Relaxed structures from a DFT study of the aqueous cleavage of the Ge-O bond of Ge(OH)3-OSiH3 (a cluster model of SiGe's oxide) by HF; 4 further explicit waters

They can include metastable forms and fragments. Learned potentials proposed many of the starting structures.

The reactants' complex (1 F, 1 Ge, 15 H, 8 O and 1 Si atoms, singlet), relaxed in B3LYP-D4 in a continuum of water:
26
pbc="F F F"
O 1.022 1.097 -0.455
Ge -0.698 0.819 -0.835
O -1.619 0.286 0.578
O -0.879 -0.249 -2.235
O -1.34 2.392 -1.29
Si -2.556 3.403 -0.811
F -0.794 -2.108 1.318
O 1.441 -1.479 1.906
O -0.101 -2.655 -1.181
O 2.237 -1.393 -0.603
O 1.366 1.088 2.289
H 1.552 0.274 -0.595
H -1.348 -0.622 0.883
H -0.646 -1.178 -1.982
H -3.87 2.72 -0.905
H -2.34 3.85 0.587
H -2.53 4.571 -1.72
H 1.428 -0.492 2.159
H 1.526 -1.969 -0.977
H 1.897 -1.504 1.01
H -0.442 -2.59 -0.252
H -0.304 -3.549 -1.494
H 3.079 -1.695 -0.977
H 0.421 -1.774 1.693
H 1.282 1.285 1.325
H 2.214 1.472 2.562

The products' complex (1 F, 1 Ge, 15 H, 8 O and 1 Si atoms, singlet), relaxed in B3LYP-D4 in a continuum of water:
26
pbc="F F F"
O 1.512 2.004 -0.776
Ge 1.481 1.326 0.846
O 1.874 -0.383 0.96
O 0.008 1.809 1.692
O 0.579 0.014 -2.354
Si 1.532 -1.288 -2.741
F 2.816 2.148 1.651
O -1.706 -0.404 -1.069
O -0.966 -0.19 3.156
O -2.186 2.003 0.018
O -0.46 -1.746 0.943
H 1.183 1.332 -1.431
H 1.056 -0.952 0.935
H -0.321 1.098 2.321
H 2.936 -0.818 -2.705
H 1.214 -1.784 -4.103
H 1.332 -2.391 -1.77
H -0.316 -0.158 -1.943
H -1.984 0.475 -0.69
H -2.471 -0.75 -1.553
H -0.4 -0.464 3.894
H -0.835 -0.878 2.461
H -1.425 2.017 0.646
H -2.976 2.054 0.577
H -0.983 -1.365 0.193
H -0.495 -2.709 0.842

An intermediate (1 F, 1 Ge, 15 H, 8 O and 1 Si atoms, singlet), relaxed in B3LYP-D4 in a continuum of water:
26
pbc="F F F"
O 0.361 -1.002 0.828
Ge 0.669 0.777 0.685
O 2.306 1.395 0.321
O 0.41 0.677 -1.248
O -0.762 1.839 0.739
Si -1.62 2.452 2.011
F 0.934 0.909 2.516
O -1.973 -0.014 -2.028
O 2.055 -0.826 -2.59
O 1.751 -2.797 -0.759
O -2.175 -1.794 0.004
H 0.458 -1.273 1.757
H 2.788 1.561 1.147
H 1.073 0.116 -1.773
H -2.095 1.375 2.914
H -0.821 3.429 2.79
H -2.792 3.145 1.423
H 2.957 -0.47 -2.593
H -2.802 -1.562 0.705
H -2.61 0.712 -1.94
H 2.08 -1.611 -1.983
H -1.29 -1.547 0.361
H 1.276 -2.195 -0.139
H 2.546 -3.075 -0.28
H -2.199 -0.657 -1.306
H -0.525 0.435 -1.559

An intermediate (1 F, 1 Ge, 15 H, 8 O and 1 Si atoms, singlet), relaxed in B3LYP-D4 in a continuum of water:
26
pbc="F F F"
O 1.746 2.433 0.275
Ge 1.063 0.872 0.822
O 2.047 -0.635 0.745
O -0.667 0.733 1.237
O 0.684 0.584 -1.129
Si 1.086 1.565 -2.438
F 1.499 1.169 2.583
O 0.257 -2.809 0.548
O -2.668 0.3 -0.652
O -0.708 -1.413 -1.54
O -1.39 -1.641 2.461
H 2.12 2.928 1.022
H 2.501 -0.767 1.594
H -1.282 0.651 0.472
H 2.551 1.733 -2.513
H 0.404 2.87 -2.334
H 0.594 0.831 -3.627
H -3.506 0.091 -0.211
H 0.99 -2.158 0.619
H -0.44 -2.026 -0.799
H -2.888 0.981 -1.308
H -1.058 -1.683 3.37
H -1.566 -1.017 -1.266
H 0.109 -0.306 -1.336
H -1.128 -0.749 2.131
H -0.35 -2.535 1.276

The reactants' complex (1 F, 1 Ge, 15 H, 8 O and 1 Si atoms, singlet), relaxed in B3LYP-D4 in a continuum of water:
26
pbc="F F F"
O 0.196 -0.015 -2.515
Ge 0.103 -0.474 -0.819
O -1.23 0.412 -0.047
O 1.627 -0.24 0.078
O -0.146 -2.215 -0.832
Si -0.732 -3.445 0.098
F 1.933 2.434 0.6
O 1.206 -1.196 2.667
O -1.398 -0.362 2.505
O 0.096 2.716 -2.923
O -0.248 2.982 -0.221
H 0.172 0.963 -2.661
H -1.341 0.143 0.913
H -0.75 2.143 -0.069
H -0.975 -4.596 -0.802
H 0.259 -3.823 1.135
H -1.998 -3.044 0.758
H 1.813 0.713 0.252
H 1.459 -0.918 1.757
H 1.313 -2.16 2.672
H -0.487 -0.729 2.638
H -1.992 -1.123 2.585
H 0.907 3.098 -3.299
H -0.618 3.005 -3.514
H 0.987 2.709 0.249
H -0.154 3.02 -1.206

An intermediate (1 F, 1 Ge, 15 H, 8 O and 1 Si atoms, singlet), relaxed in B3LYP-D4 in a continuum of water:
26
pbc="F F F"
O 1.623 2.458 -0.212
Ge 0.667 0.974 0.117
O 1.452 -0.666 -0.036
O -1.02 1.055 0.764
O 0.074 0.884 -1.653
Si 0.554 1.704 -2.995
F 1.257 1.013 1.921
O -0.479 -2.417 -0.107
O 0.664 -1.081 3.54
O -1.622 -1.193 -2.04
O -1.545 -1.403 1.951
H 2.089 2.746 0.589
H 1.977 -0.856 0.759
H -1.64 1.145 0.022
H 2.016 1.581 -3.228
H 0.205 3.146 -2.921
H -0.162 1.107 -4.151
H 0.926 -0.278 3.035
H 0.363 -1.848 -0.111
H -1.023 -2.025 -0.888
H 0.516 -0.775 4.447
H -0.821 -1.4 2.627
H -2.531 -0.916 -1.848
H -1.067 -0.375 -1.94
H -1.51 -0.483 1.594
H -0.964 -2.096 0.764
